Calculated properties

Calculations on Al2As2BGaSb2 (Cm) with DFT-LDA (remark: doubtful: the gap is so narrow that the bands may be inverted) yield a hole effective mass (harmonic mean over directions) of 0.127 mₑ.
With GGA-PBE, we obtain for neutral V_Pt in face-centered cubic platinum (cell size N_atoms = 27) an electronic DOS in a window of about ±0.4 eV centered on the Fermi energy of 1.381 states/eV per atom.
Calculations on a neutral Ta vacancy in TaN (P-3m1) (36-atom cell) with r²SCAN yield a mean radial displacement of the defect's first coordination shell (positive outward) of 0.049 Å and a largest displacement magnitude among host-lattice atoms of 0.151 Å.
Calculations on neutral V_Ga (site 2 of 2) in As3Ga2In (P3m1) (cell size N_atoms = 24) with GGA-PBE yield a computed energy separation between the highest filled and lowest empty states of 0.000 eV.
With PBE+D3(BJ), we obtain for the (110) surface plane of chalcopyrite copper aluminum selenide (I-42d) (thickness t = 7.9 Å) a computed smallest direct gap of 1.606 eV. In the lab, bulk CuAlSe2 (chalcopyrite, I-42d) shows a band gap of 2.71 eV.
Calculations on the (11-20) surface plane of C2HfSi (R3m) (thickness t = 6.6 Å) with WC (remark: doubtful: it includes the strain energy of another functional's geometry) yield a surface energy per unit area of 1.8 J/m^2.
Calculations on the (110) surface of LiCuH2 (I-42d) (9.0 Å film) with HSE yield an electron affinity χ of 2.2 eV.
With DFT-LDA, we obtain for C3NbTa2 (Immm) (remark: doubtful: it includes the strain energy of another functional's geometry) a formation energy of -0.7 eV per atom.
Calculations on TiTa (Cmmm) with PET-MAD-S 1.6 (machine-learned potential) (remark: doubtful: it relaxed to a cell whose proportions differ from the given one's by over 8%) yield a formation energy of 0.1 eV per atom.
With r²SCAN, we obtain for Sb_Ge in GeHfSi3Ti (C2) (with 25% antimony) an electronic DOS in a window of about ±0.4 eV centered on the Fermi energy of 0.294 states/eV per atom.
Calculations on the (110) surface of zinc-blende AlP (F-43m) (7.7 Å film) with r²SCAN yield a valence band maximum below the vacuum level of 6.1 eV.
Calculations on neutral Si_Ge in C3GeSi4 (Cm) (cell size N_atoms = 32) with GGA-PBE yield a mean radial displacement of the defect's first coordination shell (positive outward) of -0.029 Å and a largest displacement magnitude among host-lattice atoms of 0.030 Å.